Computed values

DFT (r2SCAN) run on non-crystalline InGaZnO4 formed by cooling at 270 kelvin per picosecond, O atom (bonded to 1 In, 1 Ga and 1 Zn; to 1 In, 2 Ga and 1 Zn without the defect; 3.01 Å from the defect) at interstitial H (charge +1; as a hydroxyl; nearest metals Zn at 2.2 Å, Ga at 2.4 Å, Zn at 2.6 Å, Zn at 2.7 Å and In at 2.7 Å) (remark: not checked against measurements; a learned potential made the glass; without the cell's charged background, about 0.2 eV higher per unit of positive charge; with the core hole its sign may differ) finished: initial-state O 1s core-level binding energy shift relative to the O average in the defect-free film = 0.98 eV, change in the atom's initial-state O 1s binding energy on introducing the defect = 0.31 eV
DFT (r2SCAN) run on amorphous In-Ga-Zn oxide (In:Ga:Zn = 2:1:2), O atom (bonded to 2 In, 1 Ga and 1 Zn; 2.91 Å from the defect) at interstitial H (charge -1; as a hydroxyl; nearest metals Ga at 2.3 Å, In at 2.4 Å, In at 2.6 Å, Zn at 2.7 Å and In at 2.9 Å) (remark: not checked against measurements; a learned potential made the glass; metals trap two of the electrons, and in HSE06 such forms are almost never as stable as charge +1; without the cell's charged background, about 0.2 eV higher per unit of positive charge; with the core hole its sign may differ) finished: initial-state O 1s core-level binding energy shift relative to the O average in the defect-free film = -0.03 eV, change in the atom's initial-state O 1s binding energy on introducing the defect = -0.12 eV
DFT (r2SCAN) run on amorphous indium gallium oxide with an atomic In:Ga ratio of 2:1, O atom (neighbours In at 2.12 Å (which has 6 O), In at 2.16 Å (5 O), In at 2.20 Å (7 O), In at 2.27 Å (6 O)), quenched, defect-free, sample ID 2 (remark: not checked against measurements; a learned potential made the glass) finished: initial-state O 1s core-level binding energy shift relative to the O average in the defect-free film = -0.58 eV
DFT (r2SCAN) run on a-InGaZnO (In:Ga:Zn = 5:1:6), O atom (bonded to 2 In, 1 Ga and 1 Zn; 2.85 Å from the defect) at an O vacancy holding one H (charge -1; as H on metal; the missing O was bonded to 1 In and 3 Zn; nearest metals Zn at 1.6 Å, Zn at 1.8 Å, In at 2.0 Å, Zn at 2.2 Å and Zn at 3.1 Å) (remark: not checked against measurements; a learned potential made the glass; it may ionize in a larger cell; metals trap two of the electrons, and in HSE06 such forms are almost never as stable as charge +1; without the cell's charged background, about 0.2 eV higher per unit of positive charge; with the core hole its sign may differ) finished: initial-state O 1s core-level binding energy shift relative to the O average in the defect-free film = 0.09 eV, change in the atom's initial-state O 1s binding energy on introducing the defect = -0.10 eV
DFT (r2SCAN) run on amorphous In-Ga oxide (In:Ga = 1:2), O atom (bonded to 2 In and 1 Ga; 2.72 Å from the defect) at an O vacancy holding one H (charge +1; as H on metal; the missing O was bonded to 4 In; nearest metals In at 2.1 Å, In at 2.2 Å, In at 2.3 Å, Ga at 3.3 Å and In at 3.6 Å) (remark: not checked against measurements; a learned potential made the glass; without the cell's charged background, about 0.2 eV higher per unit of positive charge; with the core hole its sign may differ) finished: initial-state O 1s core-level binding energy shift relative to the O average in the defect-free film = 0.14 eV, change in the atom's initial-state O 1s binding energy on introducing the defect = 0.16 eV
DFT (r2SCAN) run on amorphous indium zinc oxide with an atomic In:Zn ratio of 1:3, O atom (bonded to 4 Zn; 2.69 Å from the defect) at interstitial H (charge -1; as H on metal; nearest metals Zn at 1.7 Å, Zn at 1.7 Å, Zn at 2.6 Å, In at 3.0 Å and Zn at 3.1 Å) (remark: not checked against measurements; a learned potential made the glass; usually not the lowest form at this charge; includes a lasting rearrangement of the glass; without the cell's charged background, about 0.2 eV higher per unit of positive charge; with the core hole its sign may differ) finished: initial-state O 1s core-level binding energy shift relative to the O average in the defect-free film = 0.39 eV, change in the atom's initial-state O 1s binding energy on introducing the defect = -0.04 eV
DFT (r2SCAN) run on a-InGaZnO (In:Ga:Zn = 4:2:3), O atom (bonded to 3 In and 1 Zn; 3.33 Å from the defect) at interstitial H (charge -1; as a hydroxyl; nearest metals Ga at 2.4 Å, Zn at 2.6 Å, Zn at 2.8 Å, In at 2.9 Å and Ga at 3.0 Å) (remark: not checked against measurements; a learned potential made the glass; metals trap two of the electrons, and in HSE06 such forms are almost never as stable as charge +1; without the cell's charged background, about 0.2 eV higher per unit of positive charge; with the core hole its sign may differ) finished: initial-state O 1s core-level binding energy shift relative to the O average in the defect-free film = -0.49 eV, change in the atom's initial-state O 1s binding energy on introducing the defect = 0.00 eV
DFT (r2SCAN) run on amorphous In-Zn oxide (In:Zn = 1:2), O atom (bonded to 2 In and 2 Zn; 3.99 Å from the defect) at an O vacancy holding one H (charge +1; as H on metal; the missing O was bonded to 1 In and 3 Zn; nearest metals Zn at 1.6 Å, Zn at 2.3 Å, In at 2.3 Å, Zn at 2.9 Å and Zn at 3.6 Å) (remark: not checked against measurements; a learned potential made the glass; includes a lasting rearrangement of the glass; without the cell's charged background, about 0.2 eV higher per unit of positive charge; with the core hole its sign may differ) finished: initial-state O 1s core-level binding energy shift relative to the O average in the defect-free film = -0.06 eV, change in the atom's initial-state O 1s binding energy on introducing the defect = 0.23 eV
DFT (r2SCAN) run on a-InGaZnO (In:Ga:Zn = 5:1:3), O atom (bonded to 3 In; 3.42 Å from the defect) at an O vacancy (charge 0; the missing O was bonded to 3 In and 1 Zn; nearest metals In at 1.7 Å, In at 1.9 Å, Zn at 2.2 Å, In at 2.7 Å and In at 3.5 Å) (remark: not checked against measurements; a learned potential made the glass; with the core hole its sign may differ) finished: initial-state O 1s core-level binding energy shift relative to the O average in the defect-free film = -0.15 eV, change in the atom's initial-state O 1s binding energy on introducing the defect = -0.11 eV
DFT (r2SCAN) run on amorphous In-Ga-Zn oxide (In:Ga:Zn = 3:1:2), O atom (bonded to 1 In and 3 Zn; 2.60 Å from the defect) at an O vacancy (charge +2; the missing O was bonded to 2 In and 2 Zn; nearest metals Zn at 1.9 Å, In at 2.2 Å, In at 2.3 Å, Zn at 2.5 Å and In at 3.6 Å) (remark: not checked against measurements; a learned potential made the glass; without the cell's charged background, about 0.2 eV higher per unit of positive charge; with the core hole its sign may differ) finished: initial-state O 1s core-level binding energy shift relative to the O average in the defect-free film = 0.11 eV, change in the atom's initial-state O 1s binding energy on introducing the defect = 0.61 eV
DFT (r2SCAN) run on a-InGaZnO (In:Ga:Zn = 1:1:4), O atom (bonded to 3 In and 1 Zn; 2.92 Å from the defect) at an O vacancy (charge 0; the missing O was bonded to 4 Zn; nearest metals Zn at 1.5 Å, Zn at 1.8 Å, Zn at 1.9 Å, Zn at 3.2 Å and Zn at 3.3 Å) (remark: not checked against measurements; a learned potential made the glass; with the core hole its sign may differ) finished: initial-state O 1s core-level binding energy shift relative to the O average in the defect-free film = 0.17 eV, change in the atom's initial-state O 1s binding energy on introducing the defect = 0.11 eV
DFT (r2SCAN) run on a-InGaZnO (In:Ga:Zn = 2:1:1), O atom (bonded to 3 In and 1 Ga; 3.99 Å from the defect) at interstitial H (charge -1; as a hydroxyl; nearest metals Zn at 2.4 Å, Ga at 2.9 Å, In at 2.9 Å, In at 2.9 Å and In at 3.0 Å) (remark: not checked against measurements; a learned potential made the glass; it may ionize in a larger cell; metals trap two of the electrons, and in HSE06 such forms are almost never as stable as charge +1; without the cell's charged background, about 0.2 eV higher per unit of positive charge; with the core hole its sign may differ) finished: initial-state O 1s core-level binding energy shift relative to the O average in the defect-free film = 0.39 eV, change in the atom's initial-state O 1s binding energy on introducing the defect = 0.30 eV
DFT (r2SCAN) run on a-InGaZnO (In:Ga:Zn = 2:1:3), O atom (bonded to 1 In and 2 Zn; to 2 In and 2 Zn without the defect; 3.11 Å from the defect) at an O vacancy holding two H (charge +2; as one H on metal and a hydroxyl; the missing O was bonded to 1 In and 3 Zn; nearest metals Zn at 1.7 Å, Zn at 2.2 Å, Zn at 2.2 Å, In at 2.5 Å and Zn at 3.0 Å) (remark: not checked against measurements; a learned potential made the glass; without the cell's charged background, about 0.2 eV higher per unit of positive charge; with the core hole its sign may differ) finished: initial-state O 1s core-level binding energy shift relative to the O average in the defect-free film = 0.09 eV, change in the atom's initial-state O 1s binding energy on introducing the defect = 0.15 eV
DFT (r2SCAN) run on a-InGaZnO (In:Ga:Zn = 1:3:6), O atom (bonded to 2 Ga and 1 Zn; 3.09 Å from the defect) at an O vacancy holding two H (charge 0; as two H on metals; the missing O was bonded to 1 Ga and 3 Zn; nearest metals Zn at 2.0 Å, Zn at 2.1 Å, Ga at 2.6 Å, Zn at 2.8 Å and Zn at 3.3 Å) (remark: not checked against measurements; a learned potential made the glass; with the core hole its sign may differ) finished: initial-state O 1s core-level binding energy shift relative to the O average in the defect-free film = 0.08 eV, change in the atom's initial-state O 1s binding energy on introducing the defect = 0.35 eV
DFT (r2SCAN) run on amorphous In-Ga-Zn oxide (In:Ga:Zn = 3:1:1), O atom (bonded to 2 In and 1 Ga; 2.78 Å from the defect) at interstitial H (charge +1; as a hydroxyl; nearest metals Zn at 2.4 Å, In at 2.6 Å, Ga at 2.7 Å, In at 3.1 Å and In at 3.1 Å) (remark: not checked against measurements; a learned potential made the glass; without the cell's charged background, about 0.2 eV higher per unit of positive charge; with the core hole its sign may differ) finished: initial-state O 1s core-level binding energy shift relative to the O average in the defect-free film = 0.02 eV, change in the atom's initial-state O 1s binding energy on introducing the defect = 0.06 eV
DFT (r2SCAN) run on amorphous Ga2O3, O atom (bonded to 3 Ga; 2.49 Å from the defect) at interstitial H (charge -1; as H on metal; nearest metals Ga at 1.6 Å, Ga at 2.1 Å, Ga at 2.8 Å, Ga at 2.8 Å and Ga at 3.5 Å) (remark: not checked against measurements; a learned potential made the glass; usually not the lowest form at this charge; without the cell's charged background, about 0.2 eV higher per unit of positive charge; with the core hole its sign may differ) finished: initial-state O 1s core-level binding energy shift relative to the O average in the defect-free film = -0.31 eV, change in the atom's initial-state O 1s binding energy on introducing the defect = -0.26 eV
DFT (r2SCAN) run on a-InGaZnO (In:Ga:Zn = 10:1:1), O atom (bonded to 3 In; 3.19 Å from the defect) at interstitial H (charge +1; as a hydroxyl; nearest metals In at 2.6 Å, In at 2.6 Å, In at 3.0 Å, In at 3.1 Å and In at 3.2 Å) (remark: not checked against measurements; a learned potential made the glass; includes a lasting rearrangement of the glass; without the cell's charged background, about 0.2 eV higher per unit of positive charge; with the core hole its sign may differ) finished: initial-state O 1s core-level binding energy shift relative to the O average in the defect-free film = -0.39 eV, change in the atom's initial-state O 1s binding energy on introducing the defect = -0.15 eV
DFT (r2SCAN) run on amorphous In-Ga-Zn oxide (In:Ga:Zn = 2:3:1), O atom (bonded to 2 Ga and 2 Zn; 2.64 Å from the defect) at interstitial H (charge -1; as H on metal; nearest metals Zn at 1.6 Å, Ga at 1.9 Å, Zn at 2.3 Å, Ga at 2.8 Å and Ga at 3.0 Å) (remark: not checked against measurements; a learned potential made the glass; usually not the lowest form at this charge; without the cell's charged background, about 0.2 eV higher per unit of positive charge; with the core hole its sign may differ) finished: initial-state O 1s core-level binding energy shift relative to the O average in the defect-free film = 0.02 eV, change in the atom's initial-state O 1s binding energy on introducing the defect = -0.07 eV
DFT (r2SCAN) run on a-InGaZnO (In:Ga:Zn = 1:2:1), O atom (bonded to 4 Zn; 3.66 Å from the defect) at an O vacancy holding one H (charge -1; as H on metal; the missing O was bonded to 3 Ga; nearest metals In at 1.6 Å, Zn at 1.7 Å, In at 2.6 Å, Ga at 2.7 Å and Zn at 3.9 Å) (remark: not checked against measurements; a learned potential made the glass; metals trap two of the electrons, and in HSE06 such forms are almost never as stable as charge +1; without the cell's charged background, about 0.2 eV higher per unit of positive charge; with the core hole its sign may differ) finished: initial-state O 1s core-level binding energy shift relative to the O average in the defect-free film = -0.18 eV, change in the atom's initial-state O 1s binding energy on introducing the defect = -0.31 eV
DFT (r2SCAN) run on amorphous In-Ga oxide (In:Ga = 1:1), O atom (bonded to 2 In and 1 Ga; 3.06 Å from the defect) at interstitial H (charge -1; as a hydroxyl; nearest metals Ga at 2.4 Å, In at 2.6 Å, In at 2.7 Å, Ga at 2.8 Å and Ga at 2.9 Å) (remark: not checked against measurements; a learned potential made the glass; the structure isn't a minimum in HSE06; metals trap two of the electrons, and in HSE06 such forms are almost never as stable as charge +1; includes a lasting rearrangement of the glass; without the cell's charged background, about 0.2 eV higher per unit of positive charge; with the core hole its sign may differ) finished: initial-state O 1s core-level binding energy shift relative to the O average in the defect-free film = 0.43 eV, change in the atom's initial-state O 1s binding energy on introducing the defect = 0.60 eV